{"compound": "MgPd2Ga", "space_group": "Fm-3m", "method": "GGA-PBEsol", "electronic DOS in a window of about ±0.4 eV centered on the Fermi energy [states/eV per atom]": 0.397}